Computed values

HiPr-amd adsorbed on Al/Cu-terminated η2-CuAl(001) (axes b < c < a), HiPr-amd: N,N'-diisopropylacetamidine
functional: detailed balance with unit sticking on optB88-vdW//rev-vdW-DF2
remark: the same calculation in rev-vdW-DF2 missed its lab check on binding energies
log10 of the desorption rate constant in s⁻¹ (200 °C): -2.6
log10 of the desorption rate constant in s⁻¹ (300 °C): 1.4
log10 of the desorption rate constant in s⁻¹ (400 °C): 4.2

reaction Ru(CH2CHCHCH2)(PhEt)* → Ru(PhEt)* + CH2CHCHCH2* on Ru(0001) precovered with 1.3 PhEt per nm², 1.59 nm² cell, PhEt: ethylbenzene
functional: harmonic transition-state theory on optB88-vdW//rev-vdW-DF2
remark: the same calculation in rev-vdW-DF2 missed its lab check on clean surfaces' barriers; the barrier may be far too high, as the path may not begin at the reactant's lowest pose; DFT didn't follow the whole path; may be too fast, as any rise to the separated fragments isn't counted
log10 of the reaction probability per collision from the gas (300 °C, if the layer doesn't block it): 0.0

rhombohedral LaAlO3 (No. 167), Va_O–Mg_Al, charge -1, atom: Mg with 5 O at 1.98 to 2.01 Å, part of the defect
functional: r2SCAN ΔSCF
remark: such values missed their lab check, which had only other elements; the frozen core may make Mg's shifts 10 to 20% too large
core-level Mg 2p binding-energy shift (relative to Mg on Al's site at charge -1): -0.10 eV
initial-state part of the Mg 2p shift (relative to Mg on Al's site at charge -1): 0.21 eV
final-state (screening) part of the Mg 2p shift (relative to Mg on Al's site at charge -1): -0.31 eV

hydroxylated wurtzite ZnO(0001) (5.6 bridging OH nm⁻²), reaction OH* + N2H4 → NHNH2* + H2O (surface group's replacement), 1.08 nm² surface cell
functional: RPBE//r2SCAN+rVV10
remark: not checked against measurements; a more strongly bound state lies off this path; the polar slab has an unscreened field; the product isn't quite the equation's
activation barrier (from the adsorbed state): 0.17 eV
overall barrier (largest rise from any state to a later one, desorption included): 0.65 eV

β-ZrF4 (100) facet, ligand transfer F* + SiBr4 → Br* + SiFBr3, which hands Br to a top Zr atom (originally bonded to 6 F), 1.54 nm² surface cell
functional: transition-state theory on r2SCAN+rVV10
remark: this method missed its lab check on barriers
log10 of the rate of crossing the barrier in s⁻¹ (from the gas at 1 Torr, per free site, 150 °C): -3.6
log10 of the rate of crossing the barrier in s⁻¹ (from the gas at 1 Torr, per free site, 250 °C): -3.0
log10 of the rate of crossing the barrier in s⁻¹ (from the gas at 1 Torr, per free site, 350 °C): -2.5
log10 of the rate constant of crossing the barrier in s⁻¹ (from the adsorbed state, 150 °C): 2.7
log10 of the rate constant of crossing the barrier in s⁻¹ (from the adsorbed state, 250 °C): 4.4
log10 of the rate constant of crossing the barrier in s⁻¹ (from the adsorbed state, 350 °C): 5.6

Ta2C (P-3m1), dissolved Ge, rich limits set by the pure elements or spontaneous vacancies, ignoring other compounds
functional: RPBE on r2SCAN geometries
remark: the same calculation in r2SCAN missed its lab check
equilibrium activation energy of diffusion by Ta vacancies, from its most stable site (Ta-rich): 8.22 eV
equilibrium activation energy of diffusion by Ta vacancies, from its most stable site (C-rich): 6.94 eV

AlN, Ge_Al–Be_Al, charge +1, spin 1/2, about C1 symmetry, nucleus: N with 4 Al at 1.89 to 1.90 Å, 2.89 Å from the atom with the most spin
functional: PBEsol on HSE06 geometries
isotropic ¹⁴N hyperfine coupling a: 2.39 MHz
axial ¹⁴N hyperfine coupling b (A∥ = a + 2b): 3.16 MHz
quadrupole coupling eQVzz/h of ¹⁴N: 0.34 MHz
net spin on the atom (in its Voronoi cell): 0.059 electrons

amorphous In-Zn oxide (In:Zn = 2:1), O atom (bonded to 2 In and 2 Zn at 1.93 to 2.30 Å), defect-free, quenched sample 8
functional: r2SCAN with semicore states
remark: such values missed their lab check; a learned potential made the glass; the sign means little, as η is near 1
quadrupole coupling C_Q of ¹⁷O: 2.62 MHz

baddeleyite (ZrO2), Nb_Zr–Cl_O, charge +1, spin 1/2, on the O site with 3 Zr at a mean 2.09 Å, about C1 symmetry, nucleus: Nb with 6 O at 2.03 to 2.20 Å and 1 Cl at 2.37 Å, part of the defect and with the most spin
functional: PBEsol on HSE06 geometries
remark: transition-metal guests' couplings missed their lab check; the orbital term is left out, and may be large
axial ⁹³Nb hyperfine coupling b (A∥ = a + 2b): -70.8 MHz

HfSi(210) surface reaction SiClF2* → SiF2* + Cl* (Si-terminated slab, cell edges b < c < a)
functional: r2SCAN+rVV10//rev-vdW-DF2
remark: not checked against measurements
reaction energy (each species adsorbed separately): -0.03 eV

dissociation of adsorbed N2O into adsorbed NO and N on C6H6-precovered Mo(110) (1.7 C6H6 per nm²), surface cell area 1.75 nm²
functional: rev-vdW-DF2
remark: the barrier may be too high, as the path starts above the reactants' lowest state; the layer rearranges into a higher form than its reference, and a lower one may exist; a lower path, on which other bonds change too, may exist
N-N distance in the transition state (breaking bond): 1.77 Å
magnitude of the transition state's imaginary frequency (rigid slab): 372 cm-1
net Bader charge on the adsorbate in the transition state: -1.81 e
zero-point correction to the forward barrier: -0.05 eV

a layer of atomic F on the W(110) surface, 10.5 F atoms/nm²
functional: RPBE on rescaled rev-vdW-DF2 geometries
remark: the same calculation in rev-vdW-DF2 missed its lab check on pure metals
mean adsorption energy per F atom (F taken from gaseous HF minus ½ H2, negative if exothermic): -0.91 eV

GaP, Va_P–Si_Ga, charge -1, spin 1/2, about C1 symmetry, nucleus: Ga with 3 P at 2.40 to 2.55 Å and 1 Ga at 2.69 Å, 3.45 Å from the atom with the most spin
functional: DD-PBE0 on HSE06 geometries
remark: a lower, rearranged state exists
net spin on the atom (in its Voronoi cell): 0.047 electrons

O at an interstitial site in amorphous Ga-Zn oxide (Ga:Zn = 2:1 at. ratio), at a site where it rests at charge 0 as a peroxide ion, with O bonded to Ga at 1.95 Å, Zn at 2.03 Å, Ga at 2.03 Å, and O bonded to Ga at 1.99 Å, Zn at 2.22 Å
functional: DFT-r2SCAN
remark: a learned potential made the glass; not checked against measurements, and a related check on crystals missed; one site in one model; includes a lasting rearrangement of the glass
transition level above valence band (0/-2): 0.45 eV

an O vacancy with added NH near the interface of monoclinic HfO2(001) on amorphous SiO2, 2.0 Å into the amorphous SiO2 from interface 1
functional: DFT-HSE06
remark: one site in one model; includes a wider rearrangement of the stack; not checked against measurements
binding energy (positive if bound) relative to a free NH radical (Fermi level at the VBM of monoclinic HfO2): 4.25 eV

a free-standing (211) film of 5 cation layers cut from antipolar orthorhombic (Pbca) Hf0.5Zr0.5O2, indexed on a 10.0 × 5.2 × 5.1 Å cell, Hf and Zr in alternate planes, with 8 H2O taken up on each face per 90 Å² cell
functional: r2SCAN on r2SCAN+rVV10 geometries
remark: not checked against measurements
energy relative to the bulk monoclinic (P21/c) phase and free H2O at 0 K: -42.6 meV per cation